formula; system; method; remark; result
wurtzite AlN:Be (12.5% of cation sites) with compensating N vacancies (4.17% of N sites); stress-free, one quasi-random Al42Be6N46 cell; r²SCAN+rVV10; -; piezoelectrically stiffened longitudinal sound velocity along the c axis 10.92 km/s
gas-phase ion-pair formation e⁻ + MeSH → CH2SH⁺ + H⁻ + e⁻; parent molecule: methanethiol; B2GP-PLYP-D3(BJ)//ωB97X-D3(BJ); not checked against measurements; Eth (thermochemical, 0 K) 10.95 eV
gas-phase reaction GeCl2(OiPr)2 → GeCl2(OiPr) + OiPr; -; ωB97M-V//PBE0-D3(BJ); not checked against measurements; "DH_298 (bond dissociation enthalpy) 365.3 kJ mol⁻¹; ΔrG (298 K, 1 bar) 305 kJ mol⁻¹; ΔrG (500 K, 1 bar) 261 kJ mol⁻¹; ΔrG (700 K, 1 bar) 218 kJ mol⁻¹"
cyclo[CCCH₂CHCCCHCH₂]* on Ir(211); -; optB88-vdW//rev-vdW-DF2; the same calculation in rev-vdW-DF2 missed its lab check; formation energy relative to CH₄(g) and H₂(g) 7.55 eV
4H-silicon carbide; carbon vacancy defect paired with arsenic replacing silicon, in its lowest form at each charge; DFT-HSE06; not checked against measurements; "hydrostatic strain-induced shift in formation energy for charge state q = -1 at ΔV/V = -1.5%, with EF at the valence band maximum 18 meV; hydrostatic strain-induced shift in formation energy for charge state q = -1 at ΔV/V = +1.5%, with EF at the valence band maximum -27 meV; strain-induced shift in formation energy under -2% in-plane biaxial strain on (001), q = -1, EF = E_VBM -242 meV; formation enthalpy change of the defect in charge state -1 with uniaxial loading along [100] to -1% strain, preferred orientation, Fermi energy at the valence-band edge -210 meV; formation enthalpy change of the defect in charge state -1 with uniaxial loading along [100] to +1% strain, preferred orientation, Fermi energy at the valence-band edge -149 meV"
m-zirconium dioxide; fluorine replacing oxygen, charge 0, spin 1/2, on the O site with 3 Zr at a mean 2.09 Å, about C1 symmetry, nucleus: Zr with 7 O at 2.06 to 2.29 Å, 5.73 Å from the atom with the most spin; DD-PBE0 on HSE06 geometries; "hardly checked against measurements for such a metal; much of the isotropic part may be the PAW potential's error; the isotropic part is numerically unsure by about 3 MHz; the orbital term is left out, and may be large; the isotropic part lacks core polarization"; ⁹¹Zr Fermi contact term A_iso -6.84 MHz
amorphous Si₃N₄ with surface densities of 4.3 NH₂ and 4.3 NH per nm²; "reaction N-H* + Hf(MeCp)2Me(OMe) → N-Hf(MeCp)2(OMe)* + CH4 (Hf(MeCp)2Me(OMe) = methoxo(methyl)bis(methylcyclopentadienyl)hafnium) at a full inhibitor layer of acetic acid (bound by AcOH + NH2* → C2H3O2* + NH3; 4.3 per nm²), 1.16 nm² cell"; r²SCAN+rVV10; "a spectator ligand has slipped on or left its metal; one patch of a glass that a learned potential made; the slab has a lower form"; "q_Bader of the reacting N atom at the transition state -2.11 e; q_Bader of the reacting H atom at the transition state 0.35 e; q_Bader of the reacting Hf atom at the transition state 2.37 e; q_Bader of the reacting C atom at the transition state -0.48 e"
bare Ru(0001) slab; "H2 adsorbed on a full inhibitor layer of (dimethylamino)trimethylsilane (bound by SiMe3(NMe2) → SiC5H14N* + ½ H2; 1.9 per nm²), 1.57 nm² cell"; r²SCAN+rVV10; "includes a rearrangement of the surface; the adsorbed molecule has a nearly broken bond"; "μ_cell(after adsorption) − μ_cell(before adsorption), positive for the positive end outward -0.06 e Å; ΔΦ_ads 0.05 eV; zero-point energy (ZPE) contribution to the adsorption energy 0.11 eV; entropy of adsorption in the harmonic approximation at 250 °C and 1 bar -114 J/(mol K)"
the first transition state in the aqueous cleavage of the Si-O bond of Si(OH)2-O in the ring Si(OH)2O(Si(OH)2O)2 (a cluster model of strained SiO2) by water; "3 further explicit waters, in pure water, associative path; at this point: Si-O forms and 2 H transfers"; B3LYP-D4/C-PCM; -; "distance between the central Si and the leaving O 1.693 Å; magnitude of the imaginary frequency ν‡ 577 cm^-1; internuclear distance of the nascent Si–O bond 1.814 Å; angle between the forming bond and the leaving-group bond 89 °"
HfO2/SiO2 on Si(001) (model 2); "O atom (bonded to 1 Si at 1.62 Å and 2 Hf at 2.18 to 2.31 Å; 0.1 Å into the amorphous SiO2 from the SiO2/HfO2 interface nearest the channel's lower face) in a stack"; DFT-HSE06; one small model of the interface; net charge on O from ground-state IAO population analysis -0.88 e
the aqueous equilibrium [WO4]²⁻ + H3PO4 + H2O ⇌ [WO2(HPO4)(OH)2(H2O)]²⁻; ligand, in any protonation state: phosphate; DLPNO-CCSD(T)/CBS//B3LYP-D4 plus ωB97M-V/SMD solvation with no outer waters; not checked against measurements, and ωB97M-V/SMD's mean absolute error on binding constants is 8.1 log units; log K at 25 °C 7.6
PF₃ adsorbate on Ni-terminated δ-Ni₂Si(100) (lattice axes b < a < c); -; r²SCAN+rVV10//rev-vdW-DF2; the same calculation in rev-vdW-DF2 missed its lab check; "adsorption energy, with more negative values meaning stronger binding -1.98 eV; energy of formation from HF(g), PH₃(g) and H₂(g) -3.37 eV"
bare Co(0001) slab; butanethiol adsorbed, 0.84 nm² cell; r²SCAN+rVV10; -; "μ_cell(after adsorption) − μ_cell(before adsorption), positive for the positive end outward 0.65 e Å; ΔΦ_ads -1.39 eV; zero-point energy (ZPE) contribution to the adsorption energy 0.01 eV; entropy of adsorption in the harmonic approximation at 250 °C and 1 bar -188 J/(mol K)"
Mg-doped tetragonal (P42/nmc) ZrO₂ with Mg on 6.25% of cation sites and compensating vacancies on 3.12% of O sites; stress-free, one quasi-random Zr30Mg2O62 cell; DFT (LDA); not checked against measurements; tr(ε∞)/3 5.41
vitreous Al₂O₃; reaction Al-O + H2S → Al-SH + H-O of one molecule with one Al-O bond, at one 1.75 Å bond picked as typical, with the attacked Al bonded to 4 O, and the leaving O to 3 Al at angles of 123° and 132° to the bond, at the transition state; r²SCAN+rVV10; "a learned potential made the glass; other bonds change too; the attacked bond doesn't fully break"; "imaginary-mode wavenumber with the rest of the host held rigid 409 cm^-1; leaving-group distance d(Al–O_lg) at the attacked Al 1.79 Å; distance between the attacked Al and the S of the molecule 3.01 Å; separation of the migrating hydrogen from the molecule-derived sulfur 2.14 Å; distance between the leaving O and the transferred H 1.04 Å"
first-formed intermediate in the aqueous reaction of HF with the SiGe model cluster SiH₂(GeH₃)-GeH₃ that cleaves the silicon–germanium bond; "3 further explicit waters, etchant at 1 mol/L, associative path; at this point: adduct"; B3LYP-D4/C-PCM; -; "distance between the central Si and the leaving Ge 2.397 Å; Si–F distance to the incoming group 1.866 Å; entering group–reaction centre–leaving group bond angle 91 °"